Crystal & Space group & Case & Theory & Remark & Result & lab value \\
\hline
orthorhombic TiHfN & No. 65 & - & DFT-PBEsol & without LO-TO splitting & highest optical phonon frequency at Γ 615 1/cm & - \\
YAlO3 & R-3c & (11-20) surface, 5.3 Å film & DFT-PBEsol & - & electron affinity (EA) 2.32 eV & - \\
rhombohedral GaInS$_3$ & No. 161 & (11$\bar{2}$0) slab, t$_{film}$ = 12.7 Å & DFT-PBEsol & - & ⟨d$_{NN}$⟩ 2.310 angstrom; film thickness t from the outermost nuclear positions 13.11 angstrom; shortest nearest-neighbor distance 2.232 angstrom & - \\
Ge3Si2C & Imm2 & (100) surface, 5.4 Å film & PBE+D3 & doubtful & density of states within about 0.2 eV of the Fermi energy 0.304 states/eV per atom & - \\
fcc Co & - & (110) slab, t$_{film}$ = 5.0 Å & DFT-PBE & - & net magnetic moment μ 1.72 Bohr magnetons per atom & - \\
rhombohedral GaBP$_2$ & No. 160 & neutral Ga-on-P antisite (next to 3 B and 1 Ga), 28-atom supercell under +1.6% (0001) biaxial strain ({111} of the parent cubic lattice), pure-element chemical potentials & MACE-MPA-0 (machine-learned potential) & - & formation energy 0.50 eV & - \\
hexagonal Ni$_3$Hf & No. 194 & (0001) slab, t$_{film}$ = 12.9 Å & RPBE & - & vacuum work function 4.52 eV & - \\
rock-salt SrS & Fm-3m & (110) surface, 8.5 Å film & DFT-PBEsol & - & γ$_{surf}$ 0.87 J/m² & - \\
rhombohedral ordered Na$_{0.25}$Li$_{0.75}$NbN$_2$ & No. 166 & - & MACE-MPA-0 (machine-learned potential) & - & V/N 11.2 A^3/atom & - \\
HfTiS2Se2 & P2/m & sheet, 1 layer & PBE+D3(BJ) & - & energy of cleavage 0.47 J/m² & - \\
zinc-blende AlP & No. 216 & (110) slab, t$_{film}$ = 9.7 Å & SCAN & - & electron affinity (EA) 4.59 eV & - \\
orthorhombic ordered Zr$_{1.5}$Ti$_{0.5}$N & No. 38 & (010) slab, t$_{film}$ = 11.5 Å & DFT (LDA) & doubtful: it includes the strain energy of another functional's geometry & γ$_{surf}$ 2.50 J/m² & - \\
TiSnS4 & Imma & - & DFT (LDA) & - & incompressibility 46 GPa & - \\
α-SnSe & No. 62 & - & HSE06@PBE & - & theoretical electronic band gap 0.98 eV & band gap = 0.88 eV (B29) \\
AgAl$_3$ & - & (111) film, thickness ~9 Å, In replacing the outermost Ag atoms & DFT-PBEsol & - & theoretical electronic band gap 0.00 eV & - \\
hexagonal SnMgNa$_2$ & No. 194 & (10$\bar{1}$0) slab, t$_{film}$ = 4.3 Å & DFT-PBEsol & - & γ$_{surf}$ 0.52 J/m² & - \\
hexagonal FeNi & No. 187 & (11$\bar{2}$0) slab, t$_{film}$ = 8.6 Å & DFT-r2SCAN & - & net magnetic moment μ 1.78 Bohr magnetons per atom & - \\
orthorhombic NbPS & No. 71 & (001) slab, t$_{film}$ = 12.0 Å & optB88-vdW & doubtful: it includes the strain energy of another functional's geometry & γ$_{surf}$ 1.44 J/m² & - \\
CuAu-type BiNa & - & neutral Na vacancy defect, 32 atoms per supercell & DFT (LDA) & - & density of states within about 0.4 eV of the Fermi energy 0.428 states/eV per atom & - \\
trigonal Co$_2$Fe & No. 164 & (0001) slab, t$_{film}$ = 12.3 Å & DFT-PBEsol & - & density of states within about 0.2 eV of the Fermi energy 1.277 states/eV per atom; degree of spin polarisation around E$_F$ -73.80 %; maximum site-projected spin moment 2.561 Bohr magnetons & - \\
1H-AlCaSi & - & - & DFT-PBEsol & - & density of states within about 0.2 eV of the Fermi energy 0.339 states/eV per atom; avg. Fermi velocity v$_F$ 6.645 10⁵ m/s & - \\
Ge & - & (001) slab, slab thickness 12.8 Å, H-passivated & DFT-PBEsol & - & electron affinity (EA) 3.69 eV & - \\
Sb2OS2 & C2/m & sheet, 1 layer & SCAN & - & theoretical lowest direct band-gap energy E$_{dir}$ 2.175 eV & - \\
wurtzite GaN & P63mc & neutral Ga vacancy, 36-atom cell, N-rich & DFT-PBEsol & doubtful: it includes the strain energy of another functional's geometry & formation energy 6.20 eV & - \\
MgCdZnHgTe4 & Aem2 & - & DFT-r2SCAN & - & enthalpy of formation -0.59 eV/atom & - \\
Hf2Zr2NbN5 & R3m & P substituting for N (next to 3 Hf and 3 Nb), 1 in 20 & MACE-MPA-0 (machine-learned potential) & - & energy of substitution 1.86 eV & - \\
triclinic Cd$_{12}$S$_{10}$TeSe & No. 1 & - & DFT (LDA) & - & direction-averaged hole mass m$_h$ (harmonic mean) 0.256 m_e & - \\
Cu & - & - & DFT-PBE & - & density of states within about 0.4 eV of the Fermi energy 0.323 states/eV per atom; direction-averaged Drude plasma frequency 8.915 eV; direction-averaged ρλ 6.783 10⁻¹⁶ Ω m² & plasma energy = 8.88 eV (Drude fit to measured dielectric function) \\
hexagonal MoN & No. 194 & neutral Mo vacancy defect (site 1 of 2), 32 atoms per supercell & DFT-PBE & - & mean radial displacement of the defect's first coordination shell (positive outward) 0.037 angstrom; maximum change in position of a host atom 0.180 angstrom & - \\
monoclinic SrSiN$_2$ & No. 14 & (010) slab, t$_{film}$ = 7.3 Å & HSE06@PBE & - & electron affinity (EA) 1.40 eV & - \\
monoclinic ordered Sr$_{0.5}$Ca$_{0.5}$Cd$_2$Sb$_2$ & No. 12 & - & DFT-PBE & - & theoretical electronic band gap 0.00 eV & - \\
monoclinic Ga$_5$InTe$_6$ & No. 8 & neutral Ga vacancy defect (site 5 of 5), pure-element reservoirs, 36-atom supercell & PBE+D3(BJ) & - & formation energy 2.13 eV & - \\